DFT results

Within HSE06 on r²SCAN geometries, a Zn atom (neighbours O at 1.92, 2.00, 2.01 and 2.05 Å; nearest metal Ga at 2.99 Å; 2.05 Å from the defect) at an O vacancy holding one H (charge 0; as H on metal; the missing O was bonded to 1 Ga and 3 Zn; nearest metals Zn at 1.7 Å, Ga at 1.8 Å, Zn at 2.0 Å, In at 3.2 Å and Ga at 3.5 Å) in amorphous In-Ga-Zn oxide (In:Ga:Zn = 3:2:1) (remark: not checked against measurements; a learned potential made the glass; the isotropic part lacks core polarization; this form is never the stable one in HSE06) is found to have an isotropic ⁶⁷Zn hyperfine coupling of -7.8 MHz, a principal ⁶⁷Zn hyperfine value (smallest in size) of -7.0 MHz, a principal ⁶⁷Zn hyperfine value (middle in size) of -7.5 MHz and a principal ⁶⁷Zn hyperfine value (largest in size) of -9.0 MHz.